At the PBEsol on r2SCAN+rVV10 geometries level, a free-standing (100) film of 6 cation layers cut from polar orthorhombic (Pca21) Hf0.5Zr0.5O2 (polar axis c, Hf and Zr in alternate planes, 1×2 cell, bare, doped with 2 Sc for Hf and 1 O vacancy per 51 Å² cell, dopants in the outermost cation layer at the face with the lower vacuum level before doping) (remark: not checked against measurements) shows a solution energy (taking up bixbyite Sc2O3 and giving off monoclinic HfO2) of -0.112 eV per Sc and a change on doping in the vacuum-level step (face with the higher vacuum level before doping minus face with the lower vacuum level before doping) of 0.42 eV.